Q³ α-cristobalite SiO2(101) surface (4.9 SiOH nm⁻²), band of the rock of CH3 bonded to C (2 modes per cell) at the reacting site after the step O-H* + Ru(EtCp)(dmpd) → O-Ru(EtCp)* + Hdmpd (dmpd = 2,4-dimethylpentadienyl), 1.6 nm² supercell by rev-vdW-DF2 (remark: not checked against measurements; the product may have lower forms) => infrared intensity (per cell, field normal to the surface) 1.4 km/mol
H-passivated Si(100)-2×1 surface made up of H–Si–Si–H dimers, band of the antisymmetric C-H stretch of CH2 bonded to two C (mixed with the antisymmetric C-H stretch of CH2 bonded to C and Si; one mode per cell) at the reacting site after the step Si-H* + Si(nPr)(OMe)3 → Si-Si(nPr)(OMe)2* + MeOH, 1.2 nm² supercell by DFT-PBEsol (remark: not checked against measurements; the product may have lower forms; rough, from few k-points) => infrared intensity (per cell, summed over both in-plane directions) 8.9 km/mol